(1 0 0)-oriented BaSF surface [C2/m], 11.7 Å film; LDA; electron affinity: 1.52 eV
InSe2, sheet; HSE06; electron affinity: 4.76 eV
(1 0 0)-oriented tetragonal TcCsO4 surface, 9.0 Å film; r²SCAN; electron affinity: 4.18 eV
(0 1 0)-oriented HgCd3O4 surface [Pmn21], 12.7 Å film; PBEsol; electron affinity: 5.77 eV
(1 1 0)-oriented Nb2Ca2O7 surface [C2/m], 10.9 Å film; HSE06; electron affinity: 2.04 eV
Cd2SnO4 [Pbam], (010) surface, 9.9 Å film; vdW-DF-cx; electron affinity: 5.16 eV
(1 0 0)-oriented AcOCl surface [P4/nmm], 4.2 Å film; optPBE-vdW; electron affinity: 2.69 eV
(1 1 0)-oriented AgCs5Br4 surface [I4/mmm], 3.6 Å film; HSE06; electron affinity: 1.17 eV
Ga2Te5 [Cmc21], 2D sheet, 1 layer; MVS; electron affinity: 3.85 eV
HfO2 [P42/nmc], (101) surface, 5.8 Å film; r2SCAN+D3(BJ)-ATM; electron affinity: 2.13 eV; vs lab value: HfO2 (phase not stated): electron affinity 2.5 eV
MoWSSe3 [Pm], 2D sheet, 1 layer; r2SCAN+D3(BJ) (remark: doubtful); electron affinity: 4.10 eV
BeCN2, film, in (100) orientation,, about 9 Å thick (on the ordered crystal's own axes), with Ge for the outermost C; LDA; electron affinity: 4.57 eV
(0 1 0)-oriented CdCs2AsH surface [P21/m], 6.7 Å film; HSE06; electron affinity: 1.31 eV
(0001)-oriented CoSr3C3N3 surface [P63/m], 8.0 Å film; N12-SX; electron affinity: 1.38 eV
(1 0 0)-oriented AlGa2NP2 surface [I-4m2], 7.3 Å film; PBEsol; electron affinity: 4.53 eV
(1 0 0)-oriented stannite InZn2CuS4 surface [I-42m], 10.8 Å film; PBEsol; electron affinity: 3.73 eV
BaZn2Sb2 [Pnma], (010) surface, 9.0 Å film; r²SCAN; electron affinity: 2.88 eV
(1 0 0)-oriented YSrSe2F surface [P4/nmm], 8.1 Å film; HISS; electron affinity: 3.58 eV
CuInS2, (010) film, about 8 Å thick (on the ordered crystal's own axes); PBEsol; electron affinity: 4.43 eV
Rb2SrSnTe4 [I-42m], (001) surface, 8.0 Å film; PBEsol; electron affinity: 4.22 eV
(1 1 0)-oriented ZrLu2O5 surface [Cmcm], 7.6 Å film; PBEsol; electron affinity: 1.97 eV
(1 0 1)-oriented SnGe2 surface [I41/amd], 8.2 Å film, hydrogen-capped; LDA; electron affinity: 4.36 eV
CdCsAs, film, in (100) orientation,, about 9 Å thick (on the ordered crystal's own axes); HISS; electron affinity: 2.12 eV
(1 0 0)-oriented MnCaCsCl6 surface [C2], 13.8 Å film; HSE06; electron affinity: 5.90 eV
(1 0 0)-oriented HfSeTe surface [F-43m], 9.7 Å film; MS-PBEl; electron affinity: 4.83 eV
LaAuO [P4/nmm], (101) surface, 7.0 Å film; HSE12s; electron affinity: 2.88 eV
TlMoOCl4, P_{O} defect in a sheet, 1 in 4; r²SCAN; electron affinity: 5.72 eV
(1 1 0)-oriented post-perovskite SnCaO3 surface, 6.0 Å film; LDA; electron affinity: 3.73 eV
(0 1 0)-oriented GaZnAgTe3 surface [Cm], 4.3 Å film; HSE12; electron affinity: 3.03 eV
(1 1 0)-oriented Pb2SeTe surface [P2/m], 3.8 Å film; r²SCAN; electron affinity: 3.68 eV
(1 0 0)-oriented Al2In3P5 surface [C2], 4.5 Å film; r²SCAN; electron affinity: 4.57 eV
CsO [Cmce], (110) surface, 8.0 Å film; r²SCAN; electron affinity: 0.51 eV